Simulation summary

Task: estimate the r²SCAN result for an In atom (neighbours O at 2.09, 2.10, 2.12, 2.16 and 2.20 Å; nearest metal Zn at 3.01 Å; 4.8 Å from the defect) at an O vacancy (charge +1; the missing O was bonded to 2 Ga and 1 Zn; nearest metals Ga at 1.6 Å, Ga at 1.9 Å, Zn at 2.1 Å, Zn at 3.0 Å and In at 3.2 Å) in a-In–Ga–Zn–O with cation ratio In:Ga:Zn = 2:1:2 (remark: not checked against measurements; a learned potential made the glass; this method's Ga and In couplings were 30 to 70% too small in two measured radicals; the isotropic part lacks core polarization; this form is never the stable one in HSE06).
Answer: isotropic hyperfine constant A_iso of ¹¹⁵In 59.5 MHz, ¹¹⁵In A-tensor principal value (smallest by absolute value) 56.3 MHz, ¹¹⁵In hyperfine coupling tensor principal component (intermediate in magnitude) 56.9 MHz and ¹¹⁵In A-tensor principal value (largest by absolute value) 65.2 MHz